{"formula": "BiRbO3", "sg": "Pm-3m, No. 221", "case": "-2.4% uniaxial strain along [110]", "xc": "vdW-DF-cx", "density of states N(E) averaged over approximately E_F ± 0.2 eV [states/eV per atom]": 0.401}
{"formula": "BiAg2Au", "sg": "P-6m2, No. 187", "xc": "PBEsol", "density of states N(E) averaged over approximately E_F ± 0.2 eV [states/eV per atom]": 0.324, "polarization-averaged intraband plasma energy [eV]": 7.141, "bare in-plane plasma frequency ω_p,ab [eV]": 7.404, "ω_p ∥ c [eV]": 6.583, "directionally averaged resistivity–mean free path product [10⁻¹⁶ Ω m²]": 11.08, "ab-plane ρ × λ [10⁻¹⁶ Ω m²]": 10.49}
{"formula": "delta-vanadium nitride", "xc": "r2SCAN+SOC", "density of states N(E) averaged over approximately E_F ± 0.2 eV [states/eV per atom]": 0.829}
{"formula": "CaF2-type nickel disilicide", "xc": "r2SCAN", "density of states N(E) averaged over approximately E_F ± 0.2 eV [states/eV per atom]": 0.280, "⟨v_F⟩ [10⁵ m/s]": 7.408}
{"formula": "RhO2", "sg": "P42/mnm", "xc": "r2SCAN", "density of states N(E) averaged over approximately E_F ± 0.2 eV [states/eV per atom]": 0.592}
{"formula": "zinc silicon nitride", "sg": "P-6m2, No. 187", "case": "on the lattice of ZnGeN2", "xc": "r2SCAN+rVV10", "density of states N(E) averaged over approximately E_F ± 0.2 eV [states/eV per atom]": 0.312, "⟨v_F⟩ [10⁵ m/s]": 4.218}
{"formula": "ZrReS2Te2", "sg": "P-6m2", "case": "at 1 GPa", "xc": "rev-vdW-DF2", "density of states N(E) averaged over approximately E_F ± 0.2 eV [states/eV per atom]": 0.941}
{"formula": "Co6NbTi", "sg": "P4/mmm, No. 123", "xc": "SCAN", "density of states N(E) averaged over approximately E_F ± 0.2 eV [states/eV per atom]": 0.683}
{"formula": "Sn2Ni3Au3", "sg": "P-6m2, No. 187", "xc": "PBEsol", "density of states N(E) averaged over approximately E_F ± 0.2 eV [states/eV per atom]": 0.585}
{"formula": "BiSnSbSe4", "sg": "R3m, No. 160", "xc": "PBEsol", "density of states N(E) averaged over approximately E_F ± 0.2 eV [states/eV per atom]": 0.314}
{"formula": "TiAgTl2F6", "sg": "Fm-3m, No. 225", "case": "+0.5% biaxial strain in the (001) plane", "xc": "PBE", "remark": "doubtful", "density of states N(E) averaged over approximately E_F ± 0.2 eV [states/eV per atom]": 0.657}
{"formula": "Ni2Pt", "sg": "I4/mmm, No. 139", "case": "+1.6% uniaxial strain along [110]", "xc": "PBE", "density of states N(E) averaged over approximately E_F ± 0.2 eV [states/eV per atom]": 1.564, "⟨v_F⟩ [10⁵ m/s]": 2.831, "spin polarisation near the Fermi level [%]": -69.27, "max. atomic spin moment m_s [μ_B]": 0.708, "E(ε) − E(0) [meV per atom]": 1.598, "uniaxial normal stress (compression negative) [GPa]": 2.798}
{"formula": "WZrSnS6", "sg": "P3m1, No. 156", "case": "on the lattice of SnZrWSe6", "xc": "r2SCAN+rVV10", "density of states N(E) averaged over approximately E_F ± 0.2 eV [states/eV per atom]": 0.238}
{"formula": "RuMgP2", "sg": "R3m, No. 160", "case": "at 2 GPa", "xc": "PW91", "density of states N(E) averaged over approximately E_F ± 0.2 eV [states/eV per atom]": 0.849, "⟨v_F⟩ [10⁵ m/s]": 3.429}
{"formula": "CoFe", "sg": "Pm-3m", "xc": "r2SCAN", "density of states N(E) averaged over approximately E_F ± 0.2 eV [states/eV per atom]": 0.363, "⟨v_F⟩ [10⁵ m/s]": 5.722, "spin polarisation near the Fermi level [%]": -23.65, "max. atomic spin moment m_s [μ_B]": 3.047, "measured": "ordered moment 3 μB (B2, for Fe, ordered alloy, approximate value, polarised neutron diffraction)"}
{"formula": "Na3As-type rubidium arsenide", "sg": "P63/mmc, No. 194", "xc": "PBEsol", "remark": "doubtful", "density of states N(E) averaged over approximately E_F ± 0.2 eV [states/eV per atom]": 0.098}
{"formula": "Ga2Hg", "sg": "I4/mcm, No. 140", "case": "on the lattice of AuGa2", "xc": "r2SCAN", "density of states N(E) averaged over approximately E_F ± 0.2 eV [states/eV per atom]": 0.351}
{"formula": "PdPtSi2", "sg": "Pmn21, No. 31", "case": "-4.5% uniaxial strain along [100]", "xc": "PBE", "density of states N(E) averaged over approximately E_F ± 0.2 eV [states/eV per atom]": 0.289, "E(ε) − E(0) [meV per atom]": 9.058, "uniaxial normal stress (compression negative) [GPa]": -4.056}
{"formula": "SnSi4C3Ge2", "sg": "I-4m2, No. 119", "xc": "PBEsol", "density of states N(E) averaged over approximately E_F ± 0.2 eV [states/eV per atom]": 0.145}
{"formula": "VTaCSi", "sg": "R3m, No. 160", "case": "+2.25% biaxial strain in the (0001) plane", "xc": "LDA (VWN)", "density of states N(E) averaged over approximately E_F ± 0.2 eV [states/eV per atom]": 0.842, "⟨v_F⟩ [10⁵ m/s]": 3.591}
{"formula": "fluorite-type Ga2Pt", "xc": "PBEsol", "density of states N(E) averaged over approximately E_F ± 0.2 eV [states/eV per atom]": 0.378, "⟨v_F⟩ [10⁵ m/s]": 10.62, "melting point [K]": 1082}
{"formula": "ordered Ge0.25Si0.75C", "sg": "R3m, No. 160", "case": "at 15 GPa", "xc": "LAK", "density of states N(E) averaged over approximately E_F ± 0.2 eV [states/eV per atom]": 0.086}
{"formula": "Pb2AsVO6", "sg": "Pmm2, No. 25", "xc": "LAK", "density of states N(E) averaged over approximately E_F ± 0.2 eV [states/eV per atom]": 0.176, "spin polarisation near the Fermi level [%]": 76.17, "max. atomic spin moment m_s [μ_B]": 0.580}
{"formula": "Ga2AgLiSi2", "sg": "P-3m1, No. 164", "xc": "PBE", "density of states N(E) averaged over approximately E_F ± 0.2 eV [states/eV per atom]": 0.228}
{"formula": "SbTe4", "sg": "P4/mcc", "xc": "PBE", "remark": "doubtful", "density of states N(E) averaged over approximately E_F ± 0.2 eV [states/eV per atom]": 0.351}
{"formula": "AlRhRu", "sg": "P3m1, No. 156", "case": "on the lattice of CoRhAl", "xc": "RPBE", "density of states N(E) averaged over approximately E_F ± 0.2 eV [states/eV per atom]": 0.607, "⟨v_F⟩ [10⁵ m/s]": 4.219}
{"formula": "Ag2CuSn", "sg": "Pm", "xc": "PBEsol", "density of states N(E) averaged over approximately E_F ± 0.2 eV [states/eV per atom]": 0.285}
{"formula": "K2NiF4-type distrontium ruthenate", "case": "-0.8% biaxial strain in the (001) plane", "xc": "PBE", "density of states N(E) averaged over approximately E_F ± 0.2 eV [states/eV per atom]": 0.463, "spin polarisation near the Fermi level [%]": 10.05, "max. atomic spin moment m_s [μ_B]": 0.150, "E(ε) − E(0) [meV per atom]": 1.691, "mean in-plane stress (negative in compression) [GPa]": -2.577}
{"formula": "ordered Zr0.5Ti0.5N", "sg": "P4/mmm, No. 123", "xc": "LDA", "density of states N(E) averaged over approximately E_F ± 0.2 eV [states/eV per atom]": 0.397, "⟨v_F⟩ [10⁵ m/s]": 7.581}
{"formula": "AlCdHf4C2", "sg": "P-6m2, No. 187", "case": "on the lattice of Ti4CdAlC2", "xc": "PBE", "density of states N(E) averaged over approximately E_F ± 0.2 eV [states/eV per atom]": 0.508}
{"formula": "WC-type zirconium monotelluride", "xc": "PBEsol", "remark": "doubtful", "density of states N(E) averaged over approximately E_F ± 0.2 eV [states/eV per atom]": 0.145}
{"formula": "RbGaCuN2", "sg": "P-4m2", "case": "+2% uniaxial strain along [001]", "xc": "PBE+D3(BJ)+SOC", "density of states N(E) averaged over approximately E_F ± 0.2 eV [states/eV per atom]": 0.795}